Task: estimate the rev-vdW-DF2 result for the reaction Ta((CH3)3CN)(N(CH3)2)2(NH2)* → Ta((CH3)3CN)(N(CH3)2)2* + NH2* on N-terminated ε-TaN(10-11) (remark: the barrier may be far too high, as the path may not begin at the reactant's lowest pose).
Answer: length of the breaking Ta-N bond in the transition state 3.22 Å, imaginary frequency of the transition state (magnitude, rigid slab) 121 cm⁻¹, Bader charge on the adsorbate in the transition state (net) -0.31 e and ZPE difference between transition state and initial state -0.12 eV